Computed values

At the HSE12 level, Ta4Ge3Sn (R3m, no. 160) shows a calculated energy gap of 0.00 eV.

According to HISS, Ba2PbS3 (P-3m1, no. 164) has a calculated energy gap of 3.08 eV.

At the M06-SX level, ZrSn2S2Se4 (P3m1, no. 156) shows a calculated energy gap of 1.45 eV.

According to HSE06, Ti3PbB (Pm-3m, no. 221) has a calculated energy gap of 0.00 eV.

At the LDA level, CaAl2B2O7 (R32, no. 155) (at 8 gigapascals) shows a calculated energy gap of 4.83 eV.

At the LDA level, SiGe (P-6m2, no. 187) (strained +1.2% in shear between [0001] and [11-20]) shows a calculated energy gap of 0.30 eV. Experimentally, Si0.5Ge0.5 (alloy, amorphous) has an optical gap of 1.45 eV (film, hydrogenated a-Si,Ge:H, about 50 at.% Ge, glow discharge, Tauc plot).

According to RS-DDH, rock-salt AgCl (under uniaxial strain of +1.6% in the [111] direction) has a calculated energy gap of 2.86 eV. Experiment gives unstrained AgCl (rock-salt, Fm-3m) a band gap of 3.2 eV (300 K, indirect).

At the LDA level, Nb6Pt3CuNi2 (C2/m, no. 12) shows a calculated energy gap of 0.00 eV.

At the HSE06 level, α-Zr (strained +1.5% in shear between [11-20] and [0001]) shows a calculated energy gap of 0.00 eV. As measured, unstrained Zr (hexagonal, P63/mmc) has a band gap of 0 eV (a metal, no gap).

At the r2SCAN level, Mg2SeTe (P4/mmm, no. 123) (strained +1.12% in shear between [100] and [001]) shows a calculated energy gap of 1.24 eV.

According to HSE06, InGa5As6 (P-4m2, no. 115) has a calculated energy gap of 1.10 eV.

According to HSE06, CsLaCdTe3 (Cmcm, no. 63) has a calculated energy gap of 2.48 eV.

At the WC level, BeZnSe2 (P3m1, no. 156) shows a calculated energy gap of 2.14 eV.

At the N12 level, Fe5Si (C2/m) shows a calculated energy gap of 0.00 eV.

According to HISS, NiZn2Al6 (P-62m, no. 189) has a calculated energy gap of 0.00 eV.

According to HSE06, LiZrAsO5 (C2/c, no. 15) has a calculated energy gap of 5.71 eV.

According to r²SCANh, InGaS2 (P21/m, no. 11) has a calculated energy gap of 1.66 eV.

According to vdW-DF3-opt1, SnS3 (P4/mmm, no. 123) has a calculated energy gap of 0.00 eV.

According to HSE03, Ga2BSb3 (P3m1, no. 156) has a calculated energy gap of 0.00 eV.

At the HSE12s level, TaTi2SiC4 (P3m1, no. 156) (at 4.5 gigapascals) shows a calculated energy gap of 0.00 eV.

At the GW (G₀W₀@r²SCAN) level, B3N2As (C222, no. 21) (keeping the B3N2P lattice) shows a calculated energy gap of 1.62 eV.

According to HSE06, Hf4MoPd (P4/mmm, no. 123) (keeping the Ti4MoPd lattice) has a calculated energy gap of 0.00 eV.

At the optB86b-vdW level, BaPbF6 (R-3m) shows a calculated energy gap of 3.19 eV.

At the HSE06+D3 level, α-CO (at 0.5 gigapascals) shows a calculated energy gap of 7.86 eV.

At the HSE06 level, SnSiGe2 (P-4m2, no. 115) (at 0.5 gigapascals) shows a calculated energy gap of 0.65 eV.

According to MGGAC, KLuSe2 (P-3m1, no. 164) has a calculated energy gap of 2.84 eV.

At the HSE06 level, NaCd2AlSe3S (Cm, no. 8) shows a calculated energy gap of 2.45 eV.

At the SCAN0 level, SbAsSSe2 (C2/m, no. 12) shows a calculated energy gap of 0.89 eV.

According to N12-SX, MgLuYAl (F-43m, no. 216) (keeping the MgLaYAl lattice) has a calculated energy gap of 0.00 eV.

At the PBEsol+DMFT level, HfTi3P2 (I4mm, no. 107) shows a calculated energy gap of 0.00 eV.

At the r2SCAN level, KCaP (P4/nmm, no. 129) shows a calculated energy gap of 1.06 eV.

At the LDA level, RbClF (I4/mmm, no. 139) shows a calculated energy gap of 2.97 eV.